1. β-phase Si$_{3}$N$_{4}$(0001) with surface group densities of 6.0 nm⁻² (NH$_{2}$) and 6.0 nm⁻² (NH), reaction N-AlCl2* + NH3 + NH3 → N-AlCl(NH2)* + NH3·HCl (co-reactant's ligand exchange; following N-H* + AlCl3 → N-AlCl2* + HCl; the grafted Al is bonded to one N and two NH2 of the surface), slab model with a 1.50 nm² lateral cell: r²SCAN+rVV10 (remark: other bonds change too; the saddle covers only part of the step) ΔZPE(E$_{a}$) from an intermediate state -0.10 eV, ΔZPE of the transition state relative to the separated reactants 0.13 eV